rev-vdW-DF2 run on unmodified NiAl (110) surface, ordered monolayer of the thiol C18H38S (R-SH → RS* + ½ H2, R = octadecyl), 1-molecule cell, 4.33 molecules/nm² finished: n(gauche) for the tail bonds = 0 per cell, mean number of surface anchoring bonds = 3 per molecule, average S–Ni bond length (molecule–surface) = 2.27 angstrom, S–Al adsorption bond length (S of the molecule, Al of the surface) = 2.65 angstrom
rev-vdW-DF2 run on Si(111), with one OH on each top Si atom, ordered monolayer of the silanetriol C4H12O3Si (O-H* + R-Si(OH)3 → O-Si(OH)2R* + H2O, R = butyl), 2-molecule cell, 3.91 molecules/nm² (remark: the silanes aren't cross-linked) finished: n(gauche) for the tail bonds = 0 per cell, mean number of surface anchoring bonds = 1 per molecule, average Si–O bond length (molecule–surface) = 1.65 angstrom
rev-vdW-DF2 run on bare Au(111), ordered monolayer of the alcohol C10H5F17O (R-OH → RO* + ½ H2, R = 1H,1H,2H,2H-perfluorodecyl), 2.75 molecules per nm², 1 per cell (remark: without the herringbone reconstruction) finished: n(gauche) for the tail bonds = 0 per cell, mean number of surface anchoring bonds = 3 per molecule, average O–Au bond length (molecule–surface) = 2.34 angstrom
rev-vdW-DF2 run on adsorbate-free hexagonal-phase La2O3(0001), ordered monolayer of the phosphonic acid C18H39O3P (R-PO(OH)2 → RPO3H* + H*, R = octadecyl, H* on a surface anion), 2-molecule cell, 2.99 molecules/nm² (remark: protons moved, so the layer isn't quite the equation's product; includes a rearrangement of the surface) finished: n(gauche) for the tail bonds = 0 per cell, mean number of surface anchoring bonds = 7 per molecule, average O–La bond length (molecule–surface) = 2.71 angstrom
rev-vdW-DF2 run on bare Ti(0001), ordered monolayer of the thiol C4H10S (R-SH → RS* + ½ H2, R = butyl), 4.49 molecules per nm², 1 per cell (remark: r2SCAN+rVV10's magnetism here may be an artefact; without spin, though the layer may be magnetic) finished: n(gauche) for the tail bonds = 0 per cell, mean number of surface anchoring bonds = 3 per molecule, average S–Ti bond length (molecule–surface) = 2.41 angstrom
rev-vdW-DF2 run on bare (111)-oriented iridium surface, ordered monolayer of the alkyne C12H5F17 (R-C≡CH → RCC* + ½ H2, R = 1H,1H,2H,2H-perfluorodecyl), 1-molecule cell, 2.62 molecules/nm² finished: n(gauche) for the tail bonds = 0 per cell, mean number of surface anchoring bonds = 5 per molecule, average C–Ir bond length (molecule–surface) = 2.15 angstrom
rev-vdW-DF2 run on bare rutile SnO2(110), ordered monolayer of the sulfonic acid C10H5F17O3S (R-SO3H → RSO3* + H*, R = 1H,1H,2H,2H-perfluorodecyl, H* on a surface anion), 3.11 molecules per nm², 2 per cell (remark: sensitive to the slab's thickness) finished: n(gauche) for the tail bonds = 0 per cell, mean number of surface anchoring bonds = 1.5 per molecule, average O–Sn bond length (molecule–surface) = 2.14 angstrom
rev-vdW-DF2 run on adsorbate-free monoclinic ZrO2(001) surface, ordered monolayer of the thiol C10H5F17S (R-SH → RS* + H*, R = 1H,1H,2H,2H-perfluorodecyl, H* on a surface anion), 1-molecule cell, 1.86 molecules/nm² finished: n(gauche) for the tail bonds = 0 per cell, mean number of surface anchoring bonds = 2 per molecule, average S–Zr bond length (molecule–surface) = 2.75 angstrom